First-principles data

## Ti12AgZn3 (space group P4/mmm), Zn-site Au (Au_{Zn}) (site 2 of 2), 1 of 6 replaced
PBEsol results
density of electronic states g(E) within roughly 0.4 eV on either side of the Fermi level: 1.330 states/eV per atom

## Si8C5Ge3 (space group Cm), Ge-site P (P_{Ge}) (site 1 of 3), 1 of 6 replaced
r²SCAN results
density of electronic states g(E) within roughly 0.4 eV on either side of the Fermi level: 0.120 states/eV per atom

## Ti4Nb4Mo7Pb (space group Imma), far pair
optB86b-vdW results
density of electronic states g(E) within roughly 0.4 eV on either side of the Fermi level: 0.972 states/eV per atom

## LaRuIrB2 (space group I-4m2), Mn substituting for Ru, 20% Mn
PBEsol results
density of electronic states g(E) within roughly 0.4 eV on either side of the Fermi level: 0.487 states/eV per atom